Simulation summary

We ran SCAN on Cs2MgZnAg2S4 (space group C222) (remark: doubtful: it includes the strain energy of another functional's geometry) and found that its mixing energy relative to CsMgAgS2 and CsZnAgS2 in the Cmme structure is -2.049 meV/atom.